DFT results

HgCd3S4 (Pmn21) by r2SCAN+rVV10 => one-dimensional rms displacement of Hg atoms at 0 K 0.047 Å, one-dimensional rms displacement of Cd atoms at 0 K 0.048 Å, one-dimensional rms displacement of S atoms at 0 K 0.054 Å
LaCuFeO4(O2) (P1) by r2SCAN+U => one-dimensional rms displacement of La atoms at 0 K 0.036 Å, one-dimensional rms displacement of Cu atoms at 0 K 0.042 Å, one-dimensional rms displacement of Fe atoms at 0 K 0.041 Å, one-dimensional rms displacement of O atoms at 0 K 0.066 Å
Ga5P3Te2S (Pmm2) by r²SCAN => one-dimensional rms displacement of Ga atoms at 0 K 0.043 Å, one-dimensional rms displacement of P atoms at 0 K 0.047 Å, one-dimensional rms displacement of Te atoms at 0 K 0.039 Å, one-dimensional rms displacement of S atoms at 0 K 0.058 Å
AtCl3 (Cmc2_1) by r2SCAN+rVV10 => one-dimensional rms displacement of At atoms at 0 K 0.041 Å, one-dimensional rms displacement of Cl atoms at 0 K 0.070 Å
GdMoN3 (C2/c) by r²SCAN => one-dimensional rms displacement of Gd atoms at 0 K 0.034 Å, one-dimensional rms displacement of Mo atoms at 0 K 0.032 Å, one-dimensional rms displacement of N atoms at 0 K 0.058 Å
FeGeOS (Pca21) by r²SCAN => one-dimensional rms displacement of Fe atoms at 0 K 0.053 Å, one-dimensional rms displacement of Ge atoms at 0 K 0.047 Å, one-dimensional rms displacement of O atoms at 0 K 0.065 Å, one-dimensional rms displacement of S atoms at 0 K 0.055 Å
Zn2LaPN4 (I-42m) by r²SCAN => one-dimensional rms displacement of La atoms at 0 K 0.033 Å, one-dimensional rms displacement of Zn atoms at 0 K 0.040 Å, one-dimensional rms displacement of P atoms at 0 K 0.037 Å, one-dimensional rms displacement of N atoms at 0 K 0.053 Å
MnZn4Se4S (Imm2) by r²SCAN => one-dimensional rms displacement of Zn atoms at 0 K 0.049 Å, one-dimensional rms displacement of Mn atoms at 0 K 0.050 Å, one-dimensional rms displacement of Se atoms at 0 K 0.042 Å, one-dimensional rms displacement of S atoms at 0 K 0.052 Å
SnCu2Se2S (Cmc2_1) by r²SCAN => one-dimensional rms displacement of Cu atoms at 0 K 0.054 Å, one-dimensional rms displacement of Sn atoms at 0 K 0.040 Å, one-dimensional rms displacement of Se atoms at 0 K 0.044 Å, one-dimensional rms displacement of S atoms at 0 K 0.052 Å
SrAg2SiSe4 (I222) by r2SCAN+rVV10 => one-dimensional rms displacement of Ag atoms at 0 K 0.054 Å, one-dimensional rms displacement of Sr atoms at 0 K 0.051 Å, one-dimensional rms displacement of Si atoms at 0 K 0.049 Å, one-dimensional rms displacement of Se atoms at 0 K 0.046 Å
VZn2O4 (C2/m) by r2SCAN+U => one-dimensional rms displacement of Zn atoms at 0 K 0.045 Å, one-dimensional rms displacement of V atoms at 0 K 0.040 Å, one-dimensional rms displacement of O atoms at 0 K 0.056 Å
SnCdCu2Se2S2 (C2) by r²SCAN => one-dimensional rms displacement of Cu atoms at 0 K 0.056 Å, one-dimensional rms displacement of Cd atoms at 0 K 0.046 Å, one-dimensional rms displacement of Sn atoms at 0 K 0.039 Å, one-dimensional rms displacement of Se atoms at 0 K 0.044 Å, one-dimensional rms displacement of S atoms at 0 K 0.052 Å
Ba2As6O11 (P1) by r²SCAN => one-dimensional rms displacement of Ba atoms at 0 K 0.041 Å, one-dimensional rms displacement of As atoms at 0 K 0.043 Å, one-dimensional rms displacement of O atoms at 0 K 0.068 Å
Cd2Ge2As3P (C2) by r2SCAN+rVV10 => one-dimensional rms displacement of Cd atoms at 0 K 0.046 Å, one-dimensional rms displacement of Ge atoms at 0 K 0.042 Å, one-dimensional rms displacement of As atoms at 0 K 0.042 Å, one-dimensional rms displacement of P atoms at 0 K 0.050 Å
Cu2CdIn2Se5 (Cm) by r2SCAN+rVV10 => one-dimensional rms displacement of Cu atoms at 0 K 0.056 Å, one-dimensional rms displacement of Cd atoms at 0 K 0.048 Å, one-dimensional rms displacement of In atoms at 0 K 0.043 Å, one-dimensional rms displacement of Se atoms at 0 K 0.045 Å
α-quartz-type beryllium fluoride by r²SCAN => one-dimensional rms displacement of Be atoms at 0 K 0.063 Å, one-dimensional rms displacement of F atoms at 0 K 0.067 Å